Simulation summary

PBEsol gives HfTi2Ga (space group P4/mmm) a minimum optical phonon frequency ω_min at the Γ point (imaginary modes negative) of 146.2 cm^-1, an ab-plane electron-phonon resistivity at 300 K of 39.15 μΩ·cm, a c-axis electron-phonon resistivity at 300 K of 36.56 μΩ·cm, an electron-phonon coupling constant λ of 0.442 and an electron mean free path at 300 K of 3.457 nm.

PET-MAD-S 1.6 (machine-learned potential) gives ZnGa2SnAs4 (space group I-42m) a minimum optical phonon frequency ω_min at the Γ point (imaginary modes negative) of 76.84 cm^-1, an orientation-averaged phonon thermal conductivity at 300 K of 21.39 W m⁻¹ K⁻¹, a basal-plane (⊥ c) lattice thermal conductivity at T = 300 K of 21.72 W m⁻¹ K⁻¹, a c-axis lattice thermal conductivity at 300 K of 20.73 W m⁻¹ K⁻¹ and a directionally averaged lattice thermal conductivity at 300 K without isotope scattering of 22.04 W m⁻¹ K⁻¹.

r2SCAN gives ordered CaSe0.8Te0.2 (space group I4/m) (-3% biaxial strain parallel to (001), zero out-of-plane strain) a minimum optical phonon frequency ω_min at the Γ point (imaginary modes negative) of 76.26 cm^-1, a ⟨ε_∞⟩ of 5.418, a zero-frequency electronic refractive index (directional average) of 2.328 and a birefringence n_∥ − n_⊥ relative to the optic axis of -0.018.

PBEsol gives BaSrMgMoO6 (space group F-43m) a minimum optical phonon frequency ω_min at the Γ point (imaginary modes negative) of -67.61 cm^-1, a ⟨ε_∞⟩ of 4.928, a zero-frequency electronic refractive index (directional average) of 2.220 and a birefringence n_∥ − n_⊥ relative to the optic axis of 0.000.

HSE06 gives In2GaN2As (space group P3m1) a minimum optical phonon frequency ω_min at the Γ point (imaginary modes negative) of 60.47 cm^-1.

SevenNet-0 (machine-learned potential) gives NaGaSeTe (space group I2_12_12_1) a minimum optical phonon frequency ω_min at the Γ point (imaginary modes negative) of 27.92 cm^-1.

PBEsol predicts that Rb3AuI2 (space group Immm) has a minimum optical phonon frequency ω_min at the Γ point (imaginary modes negative) of 30.28 cm^-1, a ⟨ε_∞⟩ of 3.130 and a zero-frequency electronic refractive index (directional average) of 1.769.

HSE06 predicts that AlTlBi2 (space group I-42d) has a minimum optical phonon frequency ω_min at the Γ point (imaginary modes negative) of 19.11 cm^-1.

MACE-MPA-0 (machine-learned potential) gives HfPd5 (space group Cmmm) (lattice fixed to that of TiPd5) a minimum optical phonon frequency ω_min at the Γ point (imaginary modes negative) of 110.5 cm^-1.

PET-OMAD-S (machine-learned potential) gives NbRuSi (space group P-6m2) a minimum optical phonon frequency ω_min at the Γ point (imaginary modes negative) of 96.01 cm^-1.

PBEsol predicts that Y2NiZnSi2 (space group Pmm2) has a minimum optical phonon frequency ω_min at the Γ point (imaginary modes negative) of 110.2 cm^-1, an electron-phonon coupling constant λ of 0.439 and an electron mean free path at 300 K of 4.827 nm.

MACE-MPA-0 (machine-learned potential) gives chalcopyrite copper gallium telluride (space group I-42d) (uniaxial strain ε = -0.75% along [001]) a minimum optical phonon frequency ω_min at the Γ point (imaginary modes negative) of 60.17 cm^-1.

rVV10 predicts that Sn2Te3 (space group R-3m) has a minimum optical phonon frequency ω_min at the Γ point (imaginary modes negative) of 43.20 cm^-1.

r2SCAN gives NiIn2 (space group Fm-3m) (lattice fixed to that of PdIn2) a minimum optical phonon frequency ω_min at the Γ point (imaginary modes negative) of 111.6 cm^-1.

PBEsol predicts that NbGaBr6 (space group R-3) has a minimum optical phonon frequency ω_min at the Γ point (imaginary modes negative) of 26.79 cm^-1.

HSE06 gives Ba2ScO3F (space group P4/nmm) a minimum optical phonon frequency ω_min at the Γ point (imaginary modes negative) of 46.74 cm^-1.

r2SCAN gives Cs2CaCd2Se4 (space group C2/m) a minimum optical phonon frequency ω_min at the Γ point (imaginary modes negative) of 41.49 cm^-1, a ⟨ε_∞⟩ of 4.685 and a zero-frequency electronic refractive index (directional average) of 2.164.

PBEsol predicts that In2PSb (space group R3m) has a minimum optical phonon frequency ω_min at the Γ point (imaginary modes negative) of 38.72 cm^-1.

PBEsol predicts that SrAgGaGe2 (space group I-4m2) has a minimum optical phonon frequency ω_min at the Γ point (imaginary modes negative) of -53.08 cm^-1.

r2SCAN gives ordered Ge0.625Si0.375 (space group Cm) (+2% biaxial strain parallel to (010), zero out-of-plane strain) a minimum optical phonon frequency ω_min at the Γ point (imaginary modes negative) of 78.11 cm^-1.

r2SCAN gives MgRuO4 (space group Pnc2) (+0.8% biaxial strain in the (001) plane) a minimum optical phonon frequency ω_min at the Γ point (imaginary modes negative) of 140.6 cm^-1.

PET-OMat-S (machine-learned potential) gives B5N2P2As (space group I-4m2) (at 5 GPa) a minimum optical phonon frequency ω_min at the Γ point (imaginary modes negative) of 168.5 cm^-1.

MACE-MPA-0 (machine-learned potential) predicts that CsRbK2Cd4As4 (space group C2/m) (+2.4% uniaxial strain along [001]) has a minimum optical phonon frequency ω_min at the Γ point (imaginary modes negative) of 34.98 cm^-1.

rev-vdW-DF2 predicts that BSe (space group R-3m) (at 0.5 GPa) has a minimum optical phonon frequency ω_min at the Γ point (imaginary modes negative) of 127.1 cm^-1.

r2SCAN predicts that TaV2SiC4 (space group P3m1) has a minimum optical phonon frequency ω_min at the Γ point (imaginary modes negative) of 79.93 cm^-1.

r2SCAN predicts that Pb4Hg2Se2TeS3 (space group C2) has a minimum optical phonon frequency ω_min at the Γ point (imaginary modes negative) of -36.35 cm^-1.

SevenNet-l3i5 (machine-learned potential) gives MgHfAg4 (space group Cmmm) (at 6 GPa) a minimum optical phonon frequency ω_min at the Γ point (imaginary modes negative) of -33.06 cm^-1.

PBEsol gives CoPdAgIn (space group Pmmm) (remark: doubtful: it relaxed to a cell whose proportions differ from the given one's by over 8%) a minimum optical phonon frequency ω_min at the Γ point (imaginary modes negative) of 81.56 cm^-1.

r2SCAN predicts that La3YS6 (space group P3m1) (-1.5% isotropic strain within the (11-20) plane) has a minimum optical phonon frequency ω_min at the Γ point (imaginary modes negative) of 54.69 cm^-1, a ⟨ε_∞⟩ of 6.328 and a zero-frequency electronic refractive index (directional average) of 2.516.

r2SCAN predicts that Ag3Cd2BiO6 (space group C2/m) has a minimum optical phonon frequency ω_min at the Γ point (imaginary modes negative) of 36.67 cm^-1.

PBEsol gives lead(IV) sulfide (PbS2) (space group P4_2/mnm) a minimum optical phonon frequency ω_min at the Γ point (imaginary modes negative) of -84.02 cm^-1.

PBEsol predicts that BaMgSbF (space group P4/nmm) has a minimum optical phonon frequency ω_min at the Γ point (imaginary modes negative) of 65.71 cm^-1, an orientation-averaged phonon thermal conductivity at 300 K of 3.432 W m⁻¹ K⁻¹, a basal-plane (⊥ c) lattice thermal conductivity at T = 300 K of 3.894 W m⁻¹ K⁻¹ and a directionally averaged lattice thermal conductivity at 300 K without isotope scattering of 3.499 W m⁻¹ K⁻¹.